{"compound": "Ni₃TlS₃", "space_group": "R3̄", "method": "r2SCAN+rVV10", "elongation of the equilibrium shape": 1, "flatness of the equilibrium shape": 1.78, "share of the equilibrium shape on its main form of face [%]": 37, "mean surface energy of the equilibrium shape [J/m²]": 0.511, "formation energy of a 5 nm particle [eV per atom]": -0.321, "sphericity of the equilibrium shape": 0.88}
{"compound": "Zr₃CBi", "space_group": "Cmcm", "method": "r²SCAN", "elongation of the equilibrium shape": 1.19, "flatness of the equilibrium shape": 1.281, "share of the equilibrium shape on its main form of face [%]": 33, "mean surface energy of the equilibrium shape [J/m²]": 1.41, "formation energy of a 5 nm particle [eV per atom]": -0.487, "sphericity of the equilibrium shape": 0.92}
{"compound": "FeMnB₂", "space_group": "Amm2", "method": "r²SCAN", "elongation of the equilibrium shape": 1.076, "flatness of the equilibrium shape": 1.02, "share of the equilibrium shape on its main form of face [%]": 62, "mean surface energy of the equilibrium shape [J/m²]": 2.45, "formation energy of a 5 nm particle [eV per atom]": -0.220, "sphericity of the equilibrium shape": 0.91}
{"compound": "Mg₁₁Ba₆F₃₄", "space_group": "P1̄", "method": "r²SCAN", "elongation of the equilibrium shape": 1.053, "flatness of the equilibrium shape": 1.02, "share of the equilibrium shape on its main form of face [%]": 18, "mean surface energy of the equilibrium shape [J/m²]": 0.70, "formation energy of a 5 nm particle [eV per atom]": -3.895, "sphericity of the equilibrium shape": 0.93}
{"compound": "cobalt titanate", "space_group": "R3̄", "method": "r²SCAN", "elongation of the equilibrium shape": 1, "flatness of the equilibrium shape": 1.47, "mean surface energy of the equilibrium shape [J/m²]": 1.103, "formation energy of a 5 nm particle [eV per atom]": -2.375, "sphericity of the equilibrium shape": 0.92}
{"compound": "chalcopyrite ZnGeAs2", "space_group": "I-42d", "method": "r2SCAN+rVV10", "elongation of the equilibrium shape": 1.02, "flatness of the equilibrium shape": 1, "share of the equilibrium shape on its main form of face [%]": 26, "mean surface energy of the equilibrium shape [J/m²]": 0.89, "formation energy of a 5 nm particle [eV per atom]": -0.061, "sphericity of the equilibrium shape": 0.96}
{"compound": "Mn2Pd3", "space_group": "I4/mmm", "method": "r²SCAN", "elongation of the equilibrium shape": 1, "flatness of the equilibrium shape": 1.16, "mean surface energy of the equilibrium shape [J/m²]": 1.589, "formation energy of a 5 nm particle [eV per atom]": -0.293, "sphericity of the equilibrium shape": 0.94}
{"compound": "rock-salt EuTe", "space_group": "Fm-3m", "method": "r2SCAN+rVV10", "elongation of the equilibrium shape": 1, "flatness of the equilibrium shape": 1, "share of the equilibrium shape on its main form of face [%]": 100, "mean surface energy of the equilibrium shape [J/m²]": 0.501, "formation energy of a 5 nm particle [eV per atom]": -1.813, "sphericity of the equilibrium shape": 0.81}
{"compound": "Bi₃OTe₃", "space_group": "P6₃/m", "method": "r2SCAN+rVV10", "elongation of the equilibrium shape": 1, "flatness of the equilibrium shape": 1.202, "share of the equilibrium shape on its main form of face [%]": 52, "mean surface energy of the equilibrium shape [J/m²]": 0.34, "formation energy of a 5 nm particle [eV per atom]": -0.304, "sphericity of the equilibrium shape": 0.95}
{"compound": "HfSc₅N₄", "space_group": "C2/m", "method": "r²SCAN", "elongation of the equilibrium shape": 1.02, "flatness of the equilibrium shape": 1.11, "share of the equilibrium shape on its main form of face [%]": 60, "mean surface energy of the equilibrium shape [J/m²]": 1.33, "formation energy of a 5 nm particle [eV per atom]": -1.538, "sphericity of the equilibrium shape": 0.82}
{"compound": "SnLi₅P₃", "space_group": "C2/c", "method": "r²SCAN", "elongation of the equilibrium shape": 1.13, "flatness of the equilibrium shape": 1.1, "share of the equilibrium shape on its main form of face [%]": 59, "mean surface energy of the equilibrium shape [J/m²]": 0.41, "formation energy of a 5 nm particle [eV per atom]": -0.563, "sphericity of the equilibrium shape": 0.84}
{"compound": "Fe₂CaB₆", "space_group": "Immm", "method": "r²SCAN", "elongation of the equilibrium shape": 1.18, "flatness of the equilibrium shape": 1.12, "mean surface energy of the equilibrium shape [J/m²]": 2.11, "formation energy of a 5 nm particle [eV per atom]": -0.202}
{"compound": "ZrTbSb", "space_group": "I4/mmm", "method": "r2SCAN+rVV10", "elongation of the equilibrium shape": 1, "flatness of the equilibrium shape": 1.27, "share of the equilibrium shape on its main form of face [%]": 38.3, "mean surface energy of the equilibrium shape [J/m²]": 1.36, "formation energy of a 5 nm particle [eV per atom]": -0.689, "sphericity of the equilibrium shape": 0.93}
{"compound": "FeGeSbO₆", "space_group": "P3̄1c", "method": "r2SCAN+U", "elongation of the equilibrium shape": 1, "flatness of the equilibrium shape": 1.25, "mean surface energy of the equilibrium shape [J/m²]": 1.10, "formation energy of a 5 nm particle [eV per atom]": -1.604, "sphericity of the equilibrium shape": 0.94}
{"compound": "Zn₂Pd₂Sr", "space_group": "I4/mmm", "method": "r2SCAN+rVV10", "elongation of the equilibrium shape": 1.11, "flatness of the equilibrium shape": 1, "mean surface energy of the equilibrium shape [J/m²]": 1.168, "formation energy of a 5 nm particle [eV per atom]": -0.393, "sphericity of the equilibrium shape": 0.95}
{"compound": "CoLaGe₃", "space_group": "I4mm", "method": "r2SCAN+rVV10", "elongation of the equilibrium shape": 1.15, "flatness of the equilibrium shape": 1, "share of the equilibrium shape on its main form of face [%]": 39, "mean surface energy of the equilibrium shape [J/m²]": 1.358, "formation energy of a 5 nm particle [eV per atom]": -0.403, "sphericity of the equilibrium shape": 0.96}
{"compound": "Zn₈TeSe₇", "space_group": "F4̄3m", "method": "r2SCAN+rVV10", "elongation of the equilibrium shape": 1, "flatness of the equilibrium shape": 1, "share of the equilibrium shape on its main form of face [%]": 98, "mean surface energy of the equilibrium shape [J/m²]": 0.52, "formation energy of a 5 nm particle [eV per atom]": -0.679, "sphericity of the equilibrium shape": 0.91}
{"compound": "Tm2Te5", "space_group": "Cmcm", "method": "r2SCAN+D4", "elongation of the equilibrium shape": 1.01, "flatness of the equilibrium shape": 2.55, "share of the equilibrium shape on its main form of face [%]": 55, "mean surface energy of the equilibrium shape [J/m²]": 0.28, "formation energy of a 5 nm particle [eV per atom]": -1.047, "sphericity of the equilibrium shape": 0.79}
{"compound": "PbRu3O8", "space_group": "Immm", "method": "r²SCAN", "remark": "with most of the surface rearranged", "elongation of the equilibrium shape": 1.29, "flatness of the equilibrium shape": 1.354, "mean surface energy of the equilibrium shape [J/m²]": 0.94, "formation energy of a 5 nm particle [eV per atom]": -1.012}
{"compound": "Al₆Cu₃Fe", "space_group": "P3m1", "method": "r²SCAN", "elongation of the equilibrium shape": 1.08, "flatness of the equilibrium shape": 1, "share of the equilibrium shape on its main form of face [%]": 34, "mean surface energy of the equilibrium shape [J/m²]": 1.49, "formation energy of a 5 nm particle [eV per atom]": -0.055, "sphericity of the equilibrium shape": 0.94}
{"compound": "MgBaLi₃", "space_group": "Cmcm", "method": "r2SCAN+rVV10", "elongation of the equilibrium shape": 1.01, "flatness of the equilibrium shape": 1.002, "share of the equilibrium shape on its main form of face [%]": 19, "mean surface energy of the equilibrium shape [J/m²]": 0.51, "formation energy of a 5 nm particle [eV per atom]": 0.118, "sphericity of the equilibrium shape": 0.96}
{"compound": "Hg₄MgSe₅", "space_group": "I4̄m2", "method": "r2SCAN+rVV10", "elongation of the equilibrium shape": 1, "flatness of the equilibrium shape": 1.464, "mean surface energy of the equilibrium shape [J/m²]": 0.33, "formation energy of a 5 nm particle [eV per atom]": -0.387, "sphericity of the equilibrium shape": 0.88}
{"compound": "ZrMn₂S₆", "space_group": "P3̄m1", "method": "r2SCAN+rVV10", "elongation of the equilibrium shape": 1, "flatness of the equilibrium shape": 3.98, "share of the equilibrium shape on its main form of face [%]": 51, "mean surface energy of the equilibrium shape [J/m²]": 0.36, "formation energy of a 5 nm particle [eV per atom]": -1.016, "sphericity of the equilibrium shape": 0.69}
{"compound": "Sc5Ge2", "space_group": "C2/c", "method": "r²SCAN", "elongation of the equilibrium shape": 1.04, "flatness of the equilibrium shape": 1.04, "share of the equilibrium shape on its main form of face [%]": 20, "mean surface energy of the equilibrium shape [J/m²]": 1.324, "formation energy of a 5 nm particle [eV per atom]": -0.418, "sphericity of the equilibrium shape": 0.96}